Compound, System, Theory, Remark, Result
amorphous-phase GeSe2, "one triplet O2 molecule, transition-state structure in one cell's limiting constriction, whose centre lies 2.06 Å from the nearest atom of the undistorted network, shortest contact 2.94 Å from guest O to host Se", r2SCAN+rVV10, a learned potential made the glass; the search can miss sites where the gas takes an electron or reacts, "maximum guest harmonic frequency in the frozen-host approximation 1560 cm^-1; ω_harm of the guest (2nd highest mode, fixed host) 180 cm^-1; rigid-host harmonic frequency ω of guest mode 3 (in descending order of frequency) 140 cm^-1; 4th highest harmonic eigenfrequency of the guest with the glass immobilised 100 cm^-1; 5th highest harmonic eigenfrequency of the guest with the glass immobilised 90 cm^-1"
amorphous organosilicate dielectric (SiCOH) containing one -CH3 group per silicon atom (simulated as Si22C22O33H66), "one Kr atom, lowest-energy interstitial site of one cell, centre 2.09 Å from the nearest pristine host atom, shortest contact with the host Kr···H 2.81 Å, static configuration", r2SCAN+rVV10, the glass is a bond-switching model, "maximum guest harmonic frequency in the frozen-host approximation 60 cm^-1; ω_harm of the guest (2nd highest mode, fixed host) 50 cm^-1; rigid-host harmonic frequency ω of guest mode 3 (in descending order of frequency) 30 cm^-1"
"SiOₓ glass (x = 1.5, simulated as Si44O66)", "one Ar atom, lowest-energy interstitial site of one cell, centre 3.1 Å from the nearest pristine host atom, shortest contact with the host Ar···O 3.13 Å, static configuration", r2SCAN+rVV10, the glass is a bond-switching model, "maximum guest harmonic frequency in the frozen-host approximation 90 cm^-1; ω_harm of the guest (2nd highest mode, fixed host) 60 cm^-1; rigid-host harmonic frequency ω of guest mode 3 (in descending order of frequency) 40 cm^-1"
amorphous-phase Ta3N5, "one H2 molecule, at one cell's bottleneck, in a ring of 4 Ta and 4 N atoms, centred 1.98 Å from the nearest atom of the undisturbed glass, closest contact H to N 1.89 Å, at the transition state", r2SCAN+rVV10, "a learned potential made the glass; for the intact gas, which may also react with the glass", "maximum guest harmonic frequency in the frozen-host approximation 4010 cm^-1; ω_harm of the guest (2nd highest mode, fixed host) 1080 cm^-1; rigid-host harmonic frequency ω of guest mode 3 (in descending order of frequency) 930 cm^-1; 4th highest harmonic eigenfrequency of the guest with the glass immobilised 720 cm^-1; 5th highest harmonic eigenfrequency of the guest with the glass immobilised 600 cm^-1"